DFT results

According to r2SCAN+rVV10, Bi4Ba8O3 (space group I4/mmm) has a formation energy of -1.79 eV/atom.
At the r²SCAN level, ThLaN2 (space group R-3m) shows a formation energy of -1.70 eV/atom.
According to r²SCAN, PbPd5Sb (space group P4/mmm) has a formation energy of -0.36 eV/atom.
At the r2SCAN+rVV10 level, SnAg6F12 (space group R-3) shows a formation energy of -1.66 eV/atom.